First-principles data

r2SCAN run on Sc3NiC4 (Immm), Ni and Sc on each other's sites, charge: 0 finished: energy required to interchange two atoms on nearby lattice sites = 3.63 eV
r2SCAN+rVV10 with HSE06 band edges run on MgHgZn2Se4 (I-42m), point defect Mn_{Mg} (remark: Its formation energy is below zero at every Fermi level, so either the crystal takes up this defect in bulk, or a competing phase that would limit it isn't listed) finished: luminescence band width at room temperature for capture of an electron by the defect with charge +1 = 0.25 eV
r2SCAN with HSE06 band edges run on MgSn2O5 (Cmcm), point defect N_{O}, crystallographic site 8f, atomic coordinates (0, 0.31, 0.06) finished: full width at half maximum of the emission band at room temperature for hole capture at charge -1 = 0.62 eV
r2SCAN+rVV10 with HSE06 band edges run on Rb2TbScTe4 (P2/m), point defect Mg_{Sc} (remark: further charges may be stable) finished: number of unpaired spins in charge state 0 = 1, number of unpaired spins in charge state -1 = 0.00
r2SCAN with HSE06 band edges run on ScRhF6 (R-3), point defect O_{F} finished: number of unpaired spins in charge state +1 = 2, number of unpaired spins in charge state 0 = 1, number of unpaired spins in charge state -1 = 0.00
HSE06 run on hexagonal La2O3 (P-3m1), F on O's site (remark: shallow levels aren't counted) finished: most positive stable charge state = 1 e, q_min (most negative stable charge) = -1 e
r2SCAN run on WS2, migration of the hydrogen interstitial, bulk 2H, q=+1 (remark: this method missed its lab check) finished: E_m in the (0 0 1) plane = 0.28 eV
r2SCAN with HSE06 band edges run on NaSn2(PO4)3 (R-3c), point defect Sb_{Sn} finished: charge-state transition level (+/-) referenced to the VBM = 3.41 eV, charge-state transition level (+/-) under the CBM = 1.95 eV